Simulation summary

According to evGW0@PBEsol, MoO8V2 [Cmm2, No. 35] (under uniaxial strain of +1.5% in the [100] direction) (remark: doubtful: differences from other cells or methods may come from unequal k-meshes, smearings or other settings) has a calculated electronic band gap of 2.40 eV.
According to HSEsol, C2H7N3O2 [P-1] (at 1 GPa) has a calculated electronic band gap of 5.05 eV.
At the DFT-PBEsol level, Fe3GeZn2 [R-3m, No. 166] (magnetic ordering: UUD) shows a calculated electronic band gap of 0.00 eV.
According to DFT-HSE06, AlB2-type TaB2 [P6/mmm] (-1% uniaxial strain along [0001]) has a calculated electronic band gap of 0.00 eV. Experiment gives unstrained TaB2 (P6/mmm) a band gap of 0 eV (metallic, no gap).